With PBEsol, we obtain for a (100)-oriented surface of Mn₄Co₃Ni (space group I4/mmm) (10.0 Å slab) a calculated electronic band gap of 0.00 eV.

With HSE12, we obtain for a (010)-oriented surface of Ag₂Cr₂SiS₆ (space group C2/m) (10.2 Å slab) (remark: not the ground state) a calculated electronic band gap of 2.02 eV.

With HSE06, we obtain for a (100)-cut slab of AuGeTe₄ (~10 Å thick, indexed on the ordered crystal's axes, outermost Te replaced by Se) a calculated electronic band gap of 0.00 eV.

With GW (G0W0@PBE), we obtain for InAl₄As₂Sb₃ (space group Cm) a calculated electronic band gap of 1.33 eV.

With PBEsol, we obtain for a (010)-cut slab of CrRh₂ (~14 Å slab cut parallel to {10-10} of the hexagonal parent structure, with Ir occupying the outermost Rh sites) a calculated electronic band gap of 0.00 eV.

Calculations on a (010)-oriented surface of GaAlAsSb (space group Cm) (13.3 Å slab) with HSE03 yield a calculated electronic band gap of 0.00 eV.

With HSE06, we obtain for the (110) surface of Al2SiS (space group I-42d) (11.7 Å film) a calculated electronic band gap of 1.26 eV.

With rVV10, we obtain for U₂CoPtSn (space group Pmc2₁) a calculated electronic band gap of 0.00 eV.

Calculations on a (100)-oriented surface of BaMg₂AgSi (space group I4mm) (9.1 Å slab) with r2SCAN yield a calculated electronic band gap of 0.00 eV.

Calculations on a (100)-oriented surface of Rb₂TiCl₄Br₂ (space group I4/mmm) (14.3 Å slab) with PBEsol yield a calculated electronic band gap of 1.81 eV.

Calculations on HfTiCu (space group P4/nmm) with HSEsol yield a calculated electronic band gap of 0.00 eV.

With PBEsol, we obtain for a (100)-oriented surface of KGdPdO₃ (space group C2/m) (12.5 Å slab) a calculated electronic band gap of 0.52 eV.

With optPBE-vdW, we obtain for Sc₂GaSn₃ (space group I4₁/amd) a calculated electronic band gap of 0.00 eV.

With HLE16, we obtain for the (101) surface of tetragonal scheelite BiVO4 (space group I41/a) (14.0 Å film) a calculated electronic band gap of 2.41 eV.

With SG4, we obtain for a (101̄1)-oriented surface of Ta₂Nb₅Co₆ (space group R3̄m) (12.6 Å slab) a calculated electronic band gap of 0.00 eV.

Calculations on the (101) surface of LaCoSb2 (space group P4/nmm) (11.9 Å film) with HSE03 yield a calculated electronic band gap of 0.00 eV.